{"formula": "surface step RhCl* + H* → Rh* + HCl* on the Rh(211) surface", "xc": "optB88-vdW//rev-vdW-DF2", "remark": "the same calculation in rev-vdW-DF2 missed its lab check; freeing the products takes more than this barrier; only an estimate, as no saddle converged; a reactant or product has no intact minimum", "activation barrier from the separately adsorbed reactants [eV]": 1.82}
{"formula": "surface reaction N(CH3)2(ads) + HCOOH(ads) → HN(CH3)2(ads) + HCOO(ads) on Mo(321)", "xc": "optB88-vdW//rev-vdW-DF2", "remark": "the same calculation in rev-vdW-DF2 missed its lab check", "activation barrier from the separately adsorbed reactants [eV]": 1.05}
{"formula": "reaction between adsorbed cyclo[C(C(C)(CH2))CCC(CH3)(O)CHCH] and adsorbed O that yields adsorbed cyclo[C(C(C)(CH))CCC(CH3)(O)CHCH] and OH on Ru(10-11)", "xc": "rev-vdW-DF2", "remark": "this method missed its lab check", "activation barrier from the separately adsorbed reactants [eV]": 1.80}